formula  case  theory  remark  result
Ru(0001) (clean surface)  RuO4 adsorbed on a full inhibitor layer of butanoic acid (bound by nPrCOOH → C4H7O2* + ½ H2; 6.3 per nm²), 1.57 nm² cell  transition-state theory on r2SCAN+rVV10  not checked against measurements; it binds more strongly between the inhibitors; the adsorbed precursor is ionized, so this holds only at about one per cell; with estimated vibrations  Arrhenius activation energy E_a,des for desorption of the intact molecule, T = 250 °C 0.73 eV; log10 A (s⁻¹), molecular desorption, 250 °C 15.4; 150 °C rate constant for desorption as the intact molecule, as log10(k/s⁻¹) 6.7; 250 °C rate constant for desorption as the intact molecule, as log10(k/s⁻¹) 8.4; 350 °C rate constant for desorption as the intact molecule, as log10(k/s⁻¹) 9.5
bare cubic TaN(100), distorted  tricarbonyl(2,3-dimethylbutadiene)ruthenium adsorbed, 1.54 nm² cell  transition-state theory on optB88-vdW//r2SCAN+rVV10  not checked against measurements; a structure isn't fully relaxed; includes a rearrangement of the surface; its electronic state is in doubt; the adsorbed molecule has a nearly broken bond; the ideal slab's distortion is peculiar to this cell  Arrhenius activation energy E_a,des for desorption of the intact molecule, T = 250 °C 3.02 eV; 150 °C rate constant for desorption as the intact molecule, as log10(k/s⁻¹) -15.1; 250 °C rate constant for desorption as the intact molecule, as log10(k/s⁻¹) -8.2; 350 °C rate constant for desorption as the intact molecule, as log10(k/s⁻¹) -3.5; 450 °C rate constant for desorption as the intact molecule, as log10(k/s⁻¹) -0.2
aminated m-HfO2(001) (3.8 μ-NH2 and 3.8 μ-OH per nm²)  HfCl4 adsorbed on a full inhibitor layer of aniline (bound by aniline + NH2* → C6H6N* + NH3; 3.8 per nm²), less one molecule per cell,, 1.06 nm² cell  transition-state theory on ωB97M-V//r2SCAN+rVV10  not checked against measurements; the slab has a lower form; with estimated vibrations  Arrhenius activation energy E_a,des for desorption of the intact molecule, T = 250 °C 2.38 eV; 150 °C rate constant for desorption as the intact molecule, as log10(k/s⁻¹) -10.0; 250 °C rate constant for desorption as the intact molecule, as log10(k/s⁻¹) -4.6; 350 °C rate constant for desorption as the intact molecule, as log10(k/s⁻¹) -0.9
bare TiN(100)  MoCl5 adsorbed on a full inhibitor layer of 1,2-ethanedithiol (bound by ethanedithiol → C2H5S2* + ½ H2; 3.4 per nm²), 1.78 nm² cell  transition-state theory on optB88-vdW//r2SCAN+rVV10  not checked against measurements; it binds more strongly between the inhibitors; its electronic state is in doubt; the adsorbed precursor is ionized, so this holds only at about one per cell; the reference layer relaxed to a lower form; with estimated vibrations  Arrhenius activation energy E_a,des for desorption of the intact molecule, T = 400 °C 1.60 eV; 250 °C rate constant for desorption as the intact molecule, as log10(k/s⁻¹) 1.4; 400 °C rate constant for desorption as the intact molecule, as log10(k/s⁻¹) 4.9; 550 °C rate constant for desorption as the intact molecule, as log10(k/s⁻¹) 7.1
a-SiO2 with 4.1 F/nm²  MoOCl4 adsorbed, 1.45 nm² cell  transition-state theory on ωB97M-V//r2SCAN+rVV10  not checked against measurements; one patch of a glass that a learned potential made; the slab has a lower form  Arrhenius activation energy E_a,des for desorption of the intact molecule, T = 250 °C 0.66 eV; 150 °C rate constant for desorption as the intact molecule, as log10(k/s⁻¹) 9.0; 250 °C rate constant for desorption as the intact molecule, as log10(k/s⁻¹) 10.6; 350 °C rate constant for desorption as the intact molecule, as log10(k/s⁻¹) 11.6; 450 °C rate constant for desorption as the intact molecule, as log10(k/s⁻¹) 12.3
bare W(110)  bis(acetylacetonato)dioxomolybdenum adsorbed on a full inhibitor layer of aniline (bound by aniline → C6H6N* + ½ H2; 2.7 per nm²), less one molecule per cell,, 1.48 nm² cell  transition-state theory on optB88-vdW//r2SCAN+rVV10  not checked against measurements; with estimated vibrations  Arrhenius activation energy E_a,des for desorption of the intact molecule, T = 250 °C 4.69 eV; 150 °C rate constant for desorption as the intact molecule, as log10(k/s⁻¹) -33.0; 250 °C rate constant for desorption as the intact molecule, as log10(k/s⁻¹) -22.3; 350 °C rate constant for desorption as the intact molecule, as log10(k/s⁻¹) -15.0
bare Cu(111)  tricarbonyl(trimethylenemethane)ruthenium adsorbed on a full inhibitor layer of 1-hexene (bound by BuCHCH2 → C6H11* + ½ H2; 2.7 per nm²), 1.48 nm² cell  transition-state theory on optB88-vdW//r2SCAN+rVV10  not checked against measurements; with estimated vibrations  Arrhenius activation energy E_a,des for desorption of the intact molecule, T = 250 °C 0.80 eV; 150 °C rate constant for desorption as the intact molecule, as log10(k/s⁻¹) 8.0; 250 °C rate constant for desorption as the intact molecule, as log10(k/s⁻¹) 9.8; 350 °C rate constant for desorption as the intact molecule, as log10(k/s⁻¹) 11.1
amorphous Si3N4 with 4.3 NH2 and 4.3 NH per nm²  Mo(CO)6 adsorbed on a full inhibitor layer of octylphosphonic acid (bound by OctPO3H2 + NH2* → PC8H18O3* + NH3; 4.3 per nm²), less one molecule per cell,, 1.16 nm² cell  transition-state theory on HSE06-D3(BJ)//r2SCAN+rVV10  not checked against measurements; one patch of a glass that a learned potential made; the reference layer relaxed to a lower form; the slab has a lower form; with estimated vibrations  Arrhenius activation energy E_a,des for desorption of the intact molecule, T = 250 °C 0.42 eV; 150 °C rate constant for desorption as the intact molecule, as log10(k/s⁻¹) 11.4; 250 °C rate constant for desorption as the intact molecule, as log10(k/s⁻¹) 12.4; 350 °C rate constant for desorption as the intact molecule, as log10(k/s⁻¹) 13.0